At the B2GP-PLYP-D3(BJ)//ωB97X-D3(BJ) level, gaseous Cr(C2H4)(CO)4 (name: tetracarbonyl(ethylene)chromium) (remark: not checked against measurements; the double hybrid and the other functionals disagree; a ground state's spin is unsure; spin-contaminated; this method's vertical and adiabatic electronic energies are in an impossible order, so at least one is poor) shows an adiabatic ionization energy of 8.85 eV.